Calculated properties

With transition-state theory on HSE06-D3(BJ)//r²SCAN+rVV10, we obtain for the reaction O-InMe2* + H → O-InMe* + CH4 (ligand's removal by a hydrogen atom; following O-H* + InMe3 → O-InMe2* + CH4; the grafted In is bonded to one O and one OH of the surface) on (101)-oriented alpha-cristobalite SiO₂ with a silanol number of 4.9 OH/nm2 (all single silanols) (1.63 nm² cell) (remark: not checked against measurements; a lower path may exist; an electron probably moves, or a bond changes, on adsorption; the surface has already gained unpaired spins) a log10 of the rate constant of crossing the barrier in s⁻¹ (from the adsorbed state, 100 °C) of 10.4, a log10 of the rate constant of crossing the barrier in s⁻¹ (from the adsorbed state, 200 °C) of 10.8, a log10 of the rate constant of crossing the barrier in s⁻¹ (from the adsorbed state, 300 °C) of 11.1 and a log10 of the rate constant of crossing the barrier in s⁻¹ (from the adsorbed state, 400 °C) of 11.3.